First-principles data

defect stannite ZnIn2Se4 (I-42m), (101) surface, 10.5 Å film by PBE+D3(BJ) => ionisation energy 5.74 eV
MoSeS (C2/m), sheet, 1 layer by HSE06@PBE => ionisation energy 5.67 eV